First-principles data

DFT (r2SCAN) gives Au3 Br6 Mn1 O18 [P-1, No. 2] an elastic shear modulus of 12 GPa and an elastic modulus of 28 GPa.
DFT (r2SCAN) gives As1 Bi1 Cd2 O6 [Cmc2_1, No. 36] an elastic shear modulus of 27 GPa and an elastic modulus of 71 GPa.
DFT (r2SCAN) gives K1 Pt3 Si1 [P4mm, No. 99] an elastic shear modulus of 52 GPa and an elastic modulus of 139 GPa.
DFT (r2SCAN) gives In1 La1 Pd1 [P-62m, No. 189] an elastic shear modulus of 23 GPa and an elastic modulus of 63 GPa.